First-principles data

compound, space group, case, functional, "closest cadmium–arsenic distance, charge state 0 [Å]", "Δr(Cd) from the lattice site, q = 0 [Å]", "closest cadmium–arsenic distance, charge state -1 [Å]", "Δr(Cd) from the lattice site, q = -1 [Å]"
InAl3As4, P-43m, "Cd on Al's site, an ordered alloy", r²SCAN, 2.62, 0.01, 2.62, 0.01
AlAs4In3, "P-43m, No. 215", "Cd_In defect, an ordered alloy", r2SCAN+rVV10, 2.62, 0.00, 2.62, 0.00